Crystal	Symmetry	System	Method	Result
Mg6NiPtPd4	I4/mmm, tetragonal	ε = +1.6% along [001], all other strain components zero	r2SCAN	DOS near EF (about ±0.4 eV) 0.292 states/eV per atom; ΔE vs. the undeformed cell 1.614 meV atom⁻¹; σ (uniaxial, tension positive) 2.089 GPa
HT-TiPtGe	Pnma	-	r2SCAN	atomic volume 16 Å³ per atom
PbHg2ZnS4	Pmm2, orthorhombic	-	rVV10	ΔHf -0.4 eV per atom
Co2NiRu5	I4/mmm	-	r2SCAN	atomic volume 13 Å³ per atom